First-principles data

monoclinic SrRh2As2(110) surface (space group P2_1/c, No. 14), 7.8 Å slab by PBEsol -> E_vac − E_F 4.2 eV
monoclinic Hg4SiSe6 (space group Cc, No. 9), Bi replacing Si, 1-in-4 replacement by PBEsol -> a 12.89 Å, lattice parameter b 7.547 Å, c 12.82 Å, mean dopant-site bond length (CN = 4) 2.658 Å, per-atom volume change ΔV/V_0 2.522 %
tetragonal WRuCo2 (space group P4/mmm, No. 123), neutral interstitial B atom, 32-atom cell, μ_i = μ_i(pure element) by r2SCAN -> formation energy E_f -0.5 eV
Y3Ni8Ag (space group Cm), neutral Y-on-Ni antisite (site 2 of 4), 36-atom cell by BEEF-vdW -> DOS near E_F (about ±0.4 eV) 0.766 states/eV per atom
tetragonal Ba2AuCu3As4 (space group P-4m2, No. 115), neutral As vacancy defect (site 2 of 3), 40-atom host supercell by HSE06 -> DOS near E_F (about ±0.4 eV) 0.301 states/eV per atom
trigonal LN by sX-LDA -> computed max. energy gap near E_F 4.896 eV, computed energy gap between occupied and unoccupied states 4.896 eV; vs experiment: optical gap = 3.8 eV (optical absorption)
triclinic WMo4Ni (space group P-1, No. 2) by HISS -> average volume per atom 15 Å³/atom
orthorhombic Mg2Si (magnesium silicide) (space group Pnma, No. 62), (010)-oriented surface, 4.2 Å slab by LDA -> DOS near E_F (about ±0.2 eV) 0.088 states/eV per atom
orthorhombic CoNiAs(010) surface (space group Pnma, No. 62), 5.2 Å slab by LDA -> computed VBM–CBM gap 0.0 eV
trigonal AuCuInSn3 (space group P3m1, No. 156), As replacing Sn (site 4 of 6), 1-in-18 replacement by r2SCAN -> a 4.353 Å, c 17.02 Å, mean dopant-site bond length (CN = 3) 2.515 Å, per-atom volume change ΔV/V_0 -0.511 %
hexagonal CoCu2(11-20) surface (space group P-6m2, No. 187), 4.9 Å slab by PET-OMat-S (machine-learned potential) -> E_surf 1.8 J/m²
Ta5W6Mo (space group Immm), (001) surface, 6.8 Å film by HSEsol -> E_vac − E_F 5.0 eV